DFT results

r²SCAN ΔSCF on r²SCAN+rVV10 geometries run on (0001) surface of ruthenium with every fcc hollow occupied by one hydrogen atom, surface Ru atom (bonded to 2 H and 9 Ru; level with the adsorbate-free surface's top heavy atom; one of 3 alike) beside reacted HfCp(NMe2)3 (turned into C11H24HfN3 (with H from the slab, with no bond to the surface)), at a coverage of 0.99/nm² (remark: its lab check passed, but had no case like this; other products may be lower) finished: Ru 3d5/2 core-level binding energy relative to EF (calibrated against one experimental peak) = 279.72 eV, Ru 3d5/2 BE shift from the substrate signal = -0.28 eV, initial-state contribution to the substrate-referenced ruthenium 3d5/2 binding-energy shift = -0.22 eV, final-state (screening) contribution to the Ru 3d5/2 binding energy shift from the substrate line = -0.06 eV
rev-vdW-DF2 run on surface-bound CH3 on the (111) facet of copper, surface cell area 0.9 nm² finished: ΔE_ads per adsorbate (mean, 1.1 nm^-2, negative = exothermic) = -1.63 eV, ΔE_ads per adsorbate (mean, 3.3 nm^-2, negative = exothermic) = -1.64 eV, ΔE_ads per adsorbate (mean, 4.4 nm^-2, negative = exothermic) = -1.64 eV, ΔE_ads per adsorbate (mean, 5.5 nm^-2, negative = exothermic) = -1.62 eV, ΔE_ads per adsorbate (mean, 6.7 nm^-2, negative = exothermic) = -1.61 eV, ΔE_ads per adsorbate (mean, 7.8 nm^-2, negative = exothermic) = -1.60 eV
rev-vdW-DF2 run on solid Fe(C6H5O)(C5H5) (C6H5O has SMILES [O-]C=C1C=CC=C1), molecular crystal, space group P212121, 4 formula units per primitive cell (remark: this method missed its lab check on differences between like compounds; this functional's sublimation energies depend on the pseudopotentials) finished: sublimation energy at 0 K without ZPE = 98.7 kJ mol⁻¹, heat of sublimation at 298 K = 92.5 kJ mol⁻¹, E(unrelaxed isolated molecule) − E(crystal per molecule) = 100.4 kJ mol⁻¹, ΔE_relax (isolated molecule, crystal geometry → optimized geometry) = -1.7 kJ mol⁻¹
rev-vdW-DF2//r²SCAN+rVV10 run on Cl-covered Si(001)-(2×1) whose reaction site has one P atom directly underneath, reaction SiH4(g) + Cl* → H* + SiH3Cl(g) (exchange with a surface group; the two bonds swap partners) at a surface Si atom, 2.36 nm² surface cell (remark: not checked against measurements) finished: forward reaction barrier from the adsorbed state = 1.45 eV, TS energy vs. separated reactants = 1.32 eV, barrier for the back reaction of the adsorbed products = 1.09 eV
r2SCAN run on low-density non-crystalline InGaZnO4 (mass density 5.53 g/cm³), O atom (bonded to 4 In at 2.09 to 2.45 Å), quenched sample no. 2, free of defects (remark: such values missed their lab check; a learned potential made the glass) finished: ¹⁷O quadrupole coupling constant (C_Q) = -2.95 MHz, electric field gradient asymmetry parameter = 0.53
r²SCAN+rVV10 run on bare (0001) β-Si3N4, Si atom (in C4H11NSi; bonded to 2 C and N, and to N of the surface) of reacted SiMe3(NMe2) (split into C4H11NSi (on N and Si), H (on N) and CH3 (on Si)), at a coverage of 0.67/nm² (remark: the surface is metastable, as it has a lower form; other products may be lower) finished: shortest Si-C bond distance = 1.89 angstrom, largest bonded Si–C distance = 1.95 angstrom, interatomic distance between bonded Si and N atoms = 1.89 angstrom, length of the Si-N bond to the substrate = 1.79 angstrom, height h above the top non-H atom of the adsorbate-free slab = 1.2 angstrom
HSE06+D3(BJ)//r²SCAN+rVV10 run on 2-atom Ru cluster on the bare α-Al2O3(0001) surface, most stable structure located, not reacted with the substrate (remark: the same calculation in r2SCAN+rVV10 missed its lab check; the flat form isn't level) finished: average adatom–adatom binding energy per atom of the cluster, isolated-adatom reference (positive = attractive) = 0.95 eV, dissociation energy for loss of one atom as an isolated adatom = 1.90 eV, cohesive energy per atom of the adsorbed cluster, including its bonding to the surface, vs. free atoms (positive = bound) = 2.60 eV
HISS run on baddeleyite-type HfO2, Si-on-Hf substitution, total magnetization (μB): 1 for q = -1, 0 for q = -2 (remark: such barriers missed their lab check, and real ones can be far lower) finished: classical barrier for electron capture at charge state -1 (configuration-coordinate diagram) = 0.05 eV, Marcus electron-capture barrier, q = -1 = 0.05 eV
ωB97M-V/SMD//B3LYP-D4 run on second transition state in the aqueous cleavage of the Ge-H bond of GeH(SiH3)(OH)-H (a cluster model of SiGe) by HF, 3 further explicit waters, etchant at 1 mol/L, associative path; at this point: Ge-H breaks and 4 H transfers finished: Ge(central)–H(leaving) Wiberg index = 0.43, charge of the central Ge in Knizia's intrinsic atomic orbital scheme = 0.90 e, leaving H atom charge (IAO) = -0.28 e
r2SCAN run on Ir [#225], Be_Ir at the unstable stacking fault along the 1/6[11-2] slip path on (111) (remark: not checked against measurements) finished: ΔE_seg (site adjacent to the fault plane, nearest position, negative = segregation favored) = -0.087 eV, minimum segregation energy among sites near the fault, negative if attractive = -0.092 eV, change in fault energy per 1% of sites, estimated for a dilute random solid solution = -6.6 mJ/m²
r2SCAN run on amorphous In-Ga oxide (In:Ga = 1:5), Ga atom (neighbours O at 1.95, 1.96, 1.98 and 1.99 Å; H at 1.72 Å; nearest metal Ga at 3.00 Å; 1.72 Å from the defect) at an O vacancy holding one H (charge +1; as H on metal; the missing O was bonded to 3 Ga; nearest metals Ga at 1.9 Å, Ga at 2.1 Å, Ga at 2.3 Å, In at 3.0 Å and Ga at 3.4 Å) (remark: such values missed their lab check; a learned potential made the glass) finished: ⁷¹Ga quadrupolar coupling constant C_Q = 16.6 MHz, electric field gradient asymmetry parameter = 0.70
r²SCAN+rVV10 run on GaN(0001), with OH on three in four of the top Ga atoms and H2O on the rest, after replacing 2.9 OH per nm² by Cl, 1.05 nm² cell (remark: from a provisional projection; the polar slab has an unscreened field; the starting surface has a lower form) finished: mean Cl-Ga ICOHP for added Cl bonded to 1 Ga = -6.40 eV, mean Cl-Ga bond order (ICOBI) for added Cl bonded to 1 Ga = 0.79
r²SCAN + T-matrix and Boltzmann transport run on GaAs, H-on-As substitution, charge state +2, off-center H, free-carrier scattering neglected, defect concentration 1×10²⁰ cm⁻³ (remark: this method missed its lab check on dopants that give free carriers; the defect's scattering is probably a little low; rough, as an atom is too loosely held to be harmonic) finished: lattice thermal conductivity at 300 K with defect scattering from force-constant changes only = 14.0 W/(m K)
transition-state theory on r²SCAN+rVV10 run on clean (110) surface of tungsten, reaction HfCp(NMe2)3 → C11H22HfN3* + H* (by C-H scission; HfCp(NMe2)3 = (cyclopentadienyl)tris(dimethylamido)hafnium) at a full inhibitor layer of C6H6 (bound by C6H6 → C6H5* + ½ H2; 2.7 per nm²), surface cell area 1.48 nm², p = 10 Pa (remark: not checked against measurements; a product has no bond to the surface, and might desorb; with estimated vibrations) finished: log10 of the reverse rate constant in s⁻¹ at 250 °C = 8.0
transition-state theory on rev-vdW-DF2//r²SCAN+rVV10 run on hydroxylated monoclinic ZrO2(-111), with 4.5 bridging OH per nm², reaction O-[C5H13O2Si]* + MoO2Cl2 → O-MoO2Cl* + [C5H13O2Si]Cl* at a full inhibitor layer of trimethoxy(propyl)silane (bound by Si(nPr)(OMe)3 + H* → SiC5H13O2* + CH4O; 2.3 per nm²), less one molecule per cell,, 1.33 nm² cell, gas at 10 Pa (remark: not checked against measurements; the product can fall back, so it assumes a further step that takes 1 s; with estimated vibrations) finished: log10 of net reaction events per site per second at 250 °C, disregarding competing reactions = -9.5, log10 of net reaction events per site per second at 400 °C, disregarding competing reactions = -7.5, log10 of net reaction events per site per second at 550 °C, disregarding competing reactions = -8.3
LDA run on cation-codoped polar orthorhombic HfO2 containing Al (3.12% of cation sites) and Nb (3.12% of cation sites), stress-free, one Hf30AlNbO64 SQS, most favourable unconstrained ferroelectric reversal path identified in a cell of 32 f.u. (remark: not checked against measurements) finished: energy barrier to polarisation reversal, ΔEb = 56.5 meV per formula unit
r²SCAN+rVV10 run on PSG with a cation fraction P/(P + Si) of 1/9 (model Si32P4O74), reaction P-O + HCl → P-Cl + H-O of one molecule with one P-O bond, one representative 1.57 Å P–O bond in a 134° P–O–Si linkage, with 4 O ligands on the attacked P and 1 P and 1 Si on the leaving O (remark: the glass is a bond-switching model; rough, as the saddle's unstable mode wasn't resolved) finished: ZPE of the transition state minus that of the free gas and the empty glass = 0.11 eV
r²SCAN ΔSCF on r²SCAN+rVV10 geometries run on SiO2(101) (α-cristobalite, OSiMe3: 2.4 nm⁻², OH: 2.4 nm⁻²), Cl atom (bonded to Al; one of 3 alike) of intact adsorbed AlCl3, at a coverage of 0.61/nm² (remark: its lab check passed, but had no case like this; one of several forms of this termination) finished: Cl 2p3/2 binding energy (referenced to the vacuum level of the adsorbate-free surface, calibrated to one measured line) = 204.16 eV
PBEsol ΔSCF on r²SCAN+rVV10 geometries run on bare Si(100), with buckled dimers (p(2×2)), Si atom (in SiH3; bonded to 3 H, and to Si of the surface) of reacted SiH3(NMe2) (split into SiH3 (on Si) and C2H6N (on Si)), coverage 0.85 per nm² (remark: its lab check passed, but had no case like this; other products may be lower) finished: Si 2p3/2 binding energy (referenced to the vacuum level of the adsorbate-free surface, calibrated to one measured line) = 104.96 eV, Si 2p3/2 BE shift from the substrate signal = 0.62 eV
optB88-vdW//rev-vdW-DF2 run on the reaction Mo(CH3)Cl2* → MoCl2* + CH3* on Mo(110) (remark: this method puts whole depositions too far uphill) finished: reaction energy with each species adsorbed separately = -0.80 eV
B2GP-PLYP-D3(BJ)//ωB97X-D3(BJ) run on gaseous GaH(NEtMe), name: (ethylmethylamido)hydridogallium (remark: not checked against measurements) finished: IP_vert = 7.51 eV, adiabatic ionisation potential (AIP) = 6.25 eV, E(neutral) − E(anion) with both at the neutral equilibrium geometry = 0.66 eV, adiabatic electron affinity (AEA) = 1.25 eV, anion vertical electron detachment energy (VEDE) = 1.61 eV
transition-state theory on ωB97M-V//r²SCAN+rVV10 run on amorphous Ta2O5 with 4.7 OH per nm², reaction [C2H5O]* + HfCl4 → Cl* + [C2H5O]HfCl3 at a full inhibitor layer of ethanol (bound by EtOH + OH* → C2H5O* + H2O; 4.7 per nm²), less one molecule per cell,, 1.27 nm² cell, gas at 10 Pa (remark: not checked against measurements; an upper limit; one patch of a glass that a learned potential made; the slab has a lower form; with estimated vibrations) finished: log10 of net reaction events per site per second at 150 °C, disregarding competing reactions = 4.2, log10 of net reaction events per site per second at 250 °C, disregarding competing reactions = 4.1, log10 of net reaction events per site per second at 350 °C, disregarding competing reactions = 4.0
r²SCAN+rVV10 run on Al,Ga-codoped polar orthorhombic (Pca2_1) ZrO2 with Al on 3.12% and Ga on 3.12% of the cation sites and compensating vacancies on 1.56% of the O sites, fully relaxed, one Zr30AlGaO63 special quasirandom structure (SQS), single-domain, x_1 along the long axis and x_3 along P, with P referenced to fluorite (remark: not checked against measurements) finished: elastic stiffness constant C11 = 317 GPa, elastic stiffness constant C22 = 376 GPa, elastic stiffness constant C33 = 386 GPa, elastic stiffness constant C23 = 128 GPa, elastic stiffness constant C13 = 98 GPa, elastic stiffness constant C12 = 125 GPa
TASK run on O dangling bond (backed by one Al) near the interface of amorphous Al2O3 on monolayer MoS2, 0.3 Å into the a-Al2O3 from interface 2 (remark: one site in one model; shallow levels aren't counted; a nearby site is lower; a lower state of another sort isn't counted; includes a wider rearrangement of the stack) finished: stable charge state with the Fermi level at the VBM of monolayer MoS2 = 1 e, ground-state defect charge q with εF at the monolayer MoS2 conduction-band minimum = -1 e
r²SCAN+rVV10//rev-vdW-DF2 run on elementary step Al(CH3)2BrCl* → Al(CH3)2Br* + Cl* on the Al-terminated (110) surface of γ-TiAl (remark: the same calculation in rev-vdW-DF2 missed its lab check; no saddle, as the path falls straight to the products; the slab's lower magnetic state isn't used) finished: activation energy along the proposed path, from the adsorbed reactant = 0.60 eV
r²SCAN + a Boltzmann size-effect model run on auricupride (AuCu3), single-crystalline, (001) top surface, in-plane current with I ⟂ [100], specularity parameter p = 0 at all surfaces (remark: not checked against measurements; its bulk resistivity comes from a calculation that missed its lab check) finished: resistivity of a 5 nm wide square wire at 295 K = 20.0 micro-ohm cm, resistivity of a 10 nm wide square wire at 295 K = 11.6 micro-ohm cm, resistivity of a 20 nm wide square wire at 295 K = 7.31 micro-ohm cm
PBE0-D3(BJ)//ωB97X-D3(BJ) run on gas-phase dissociative ionization e⁻ + EtCHO → CH3CHCHO + H⁺ + 2 e⁻, parent molecule: propanal finished: reaction threshold energy from thermochemistry at 0 K = 17.24 eV
HSE06 run on Re2Hf [#194], r2SCAN-relaxed structure finished: (ρ₀λ)_a, constant mean free path = 13.7 ×10⁻¹⁶ Ω m², ρ₀λ product along c (constant mean free path approximation) = 10.9 ×10⁻¹⁶ Ω m², resistivity-mean free path product ρλ in the constant-λ approximation (from the orientationally averaged conductivity) = 12.6 ×10⁻¹⁶ Ω m²
r²SCAN+rVV10 run on uncharged 180° domain wall in a CuInP2S6-type monolayer of CuInP2S6, at -2% biaxial strain, started between two rows of mobile ions, two walls per 2 cells (remark: not checked against measurements; the wall may be at a saddle, and functionals differ widely) finished: domain wall energy (negative if stripe domains are favored) = -4.10 meV/Å, peak polar displacement between the walls normalised to that of the uniformly polarised layer = 1.01
r²SCAN+rVV10 run on antipolar o-Hf0.5Zr0.5O2 (Pbca) with 6.25% Co cation substitution compensated by 3.12% vacancies on the O sublattice, cell and ions relaxed to zero stress, single Hf15Zr15Co2O62 SQS cell finished: average effective coordination number of Co = 5.6, mean bond length around Co = 2.133 angstrom, average effective coordination number of Hf = 6.7, mean bond length around Hf = 2.122 angstrom, average effective coordination number of Zr = 6.7, mean bond length around Zr = 2.145 angstrom
a collision-limit estimate on ωB97M(2)//PBE0-D3(BJ) run on gas-phase reaction OsO → Os + O (remark: not checked against measurements; spin-orbit coupling is treated only roughly; a ground state's spin is unsure) finished: log₁₀ of the upper-bound high-pressure-limit rate coefficient in s⁻¹ at 200 °C = -39.3, log₁₀ of the upper-bound high-pressure-limit rate coefficient in s⁻¹ at 300 °C = -29.6, log₁₀ of the upper-bound high-pressure-limit rate coefficient in s⁻¹ at 400 °C = -22.9
r2SCAN run on AlRu [#221], isolated [100] nanowire with a diameter of 1.84 nm, made, wire stoichiometry Al30Ru30, 60 atoms in the 1D unit cell (remark: magnetic here, unlike the bulk, perhaps spuriously) finished: average bond length change upon relaxation from the ideal cut = -0.8 %, largest center-to-center distance between atoms across the nanowire = 17.8 angstrom